Simulation summary

DyP5 in P21/m was studied in r2SCAN, where its formation energy equals -0.66 eV atom⁻¹.
LaZrSbO6 in P-31c was studied in r2SCAN, where its mean atomic volume equals 14.5 A^3/atom.
Within r2SCAN, Ti4Ta2Nb2Mo in P-1 is found to have a Drude plasma energy ħΩ_p of 3.88 eV, a Fermi-surface rms average of v_F of 2.82 ×10⁵ m/s, a resistivity–mean free path product (ρλ) of 10.0 ×10⁻¹⁶ Ω m², a smallest intraband plasma frequency of 3.60 eV, a ħω_p (max) of 4.31 eV and a ρλ product along the best axis of 8.21 ×10⁻¹⁶ Ω m².
As2SeS2 in R-3m was studied in r2SCAN+rVV10, where its bulk modulus B_0 equals 41 GPa.